At the rev-vdW-DF2 level, BN [P-6m2] shows an electron band mass of 0.84 m_e.
At the DFT (LDA) level, Hg<sub>3</sub>B<sub>2</sub>O<sub>6</sub> [R-3c, #167] (remark: doubtful: it relaxed to a cell whose proportions differ from the given one's by over 8%) shows an electron band mass of 1.24 m_e.
At the DFT (LDA) level, AlGa<sub>3</sub>SeS<sub>3</sub> [P3m1, #156] (remark: doubtful) shows an electron band mass of 0.18 m_e.
At the PBE+D3(BJ) level, a two-dimensional structure of In<sub>2</sub>SeS [R3m, #160] (1 layer) shows an electron band mass of 0.22 m_e.
According to r²SCAN+rVV10, Na<sub>2</sub>Se<sub>3</sub> (disodium triselenide) [Cmc2<sub>1</sub>, #36] has an electron band mass of 0.39 m_e.
According to DFT (r2SCAN), ScInSiGeO7 [P1] has an electron band mass of 0.46 m_e.
According to DFT (LDA), MgGeO<sub>3</sub> (magnesium metagermanate) [R32, #155] has an electron band mass of 0.31 m_e.
At the RPBE+D3 level, Cd<sub>4</sub>Te<sub>3</sub>S [P-43m, #215] shows an electron band mass of 0.07 m_e.